Computed values

According to r²SCAN, Ta2VMoC4 in R3m has a density of 11.10 g/cm³, a mean distance to the nearest neighbour of 2.163 Å, a lattice constant a of 3.096 Å, a lattice constant c of 30.10 Å and a mean distance from the Ta site to its 6 nearest neighbours of 2.210 Å.
At the r²SCAN level, Ag3NbS2TeSe in Cm shows a density of 4.875 g/cm³, a mean distance to the nearest neighbour of 2.472 Å, a lattice constant a of 8.413 Å, a lattice constant b of 9.037 Å, a lattice constant c of 6.166 Å and a β of the conventional cell of 93.01 °.
At the PBEsol level, BaAgIn₂Ge in Imm2, orthorhombic shows a density of 7.178 g/cm³, a mean distance to the nearest neighbour of 2.900 Å, a lattice constant a of 4.530 Å, a lattice constant b of 4.737 Å, a lattice constant c of 11.80 Å and a mean distance from the Ag site to its 4 nearest neighbours of 2.814 Å.
At the r²SCAN level, Ti₃Ta₂NbFe₃Ru₃ in Cmm2, orthorhombic shows a density of 10.21 g/cm³, a mean distance to the nearest neighbour of 2.636 Å, a lattice constant a of 4.347 Å, a lattice constant b of 13.04 Å, a lattice constant c of 6.137 Å and a mean distance from the Fe site to its 8 nearest neighbours of 2.632 Å.
According to r²SCAN, Cs₃LaIn₂S₆ in Cm, monoclinic has a density of 4.590 g/cm³, a mean distance to the nearest neighbour of 2.887 Å, a lattice constant a of 7.030 Å, a lattice constant b of 12.17 Å, a lattice constant c of 8.451 Å and a β of the conventional cell of 106.2 °.
According to PBEsol, Sr₂IrRuFe₂Pb₄ in C222, orthorhombic has a density of 10.15 g/cm³, a mean distance to the nearest neighbour of 2.802 Å, a lattice constant a of 5.990 Å, a lattice constant b of 12.86 Å, a lattice constant c of 5.988 Å and a mean distance from the Pb site to its 4 nearest neighbours of 2.664 Å.
According to r²SCAN, Y₂ZrAl₆ in P6/mmm, hexagonal has a density of 4.016 g/cm³, a mean distance to the nearest neighbour of 2.748 Å, a lattice constant a of 7.793 Å, a lattice constant c of 3.387 Å and a mean distance from the Y site to its 14 nearest neighbours of 3.152 Å.
According to r²SCAN, Cd5Cu in P4/mmm has a density of 8.818 g/cm³, a mean distance to the nearest neighbour of 2.922 Å, a lattice constant a of 3.093 Å, a lattice constant c of 12.31 Å and a mean distance from the Cd site to its 12 nearest neighbours of 3.069 Å.
At the PBEsol level, Ir₂Co₅NiGe₄ in Fmm2, orthorhombic shows a density of 11.36 g/cm³, a mean distance to the nearest neighbour of 2.347 Å, a lattice constant a of 7.009 Å, a lattice constant b of 7.126 Å, a lattice constant c of 12.04 Å and a mean distance from the Ir site to its 9 nearest neighbours of 2.620 Å.
At the r²SCAN level, Sc₂Ge₂S₇ in C2/m, monoclinic shows a density of 2.981 g/cm³, a mean distance to the nearest neighbour of 2.270 Å, a lattice constant a of 8.451 Å, a lattice constant b of 10.52 Å, a lattice constant c of 5.904 Å and a β of the conventional cell of 102.7 °.
According to PBEsol, Ti₅MoSb₂ in P4̄m2, tetragonal has a density of 7.161 g/cm³, a mean distance to the nearest neighbour of 2.629 Å, a lattice constant a of 5.115 Å, a lattice constant c of 5.130 Å and a mean distance from the Mo site to its 14 nearest neighbours of 2.969 Å.
At the r²SCAN level, Hf₃ZrTa₂N₆ in C2, monoclinic shows a density of 13.10 g/cm³, a mean distance to the nearest neighbour of 2.221 Å, a lattice constant a of 5.494 Å, a lattice constant b of 9.556 Å, a lattice constant c of 5.486 Å and a β of the conventional cell of 109.3 °.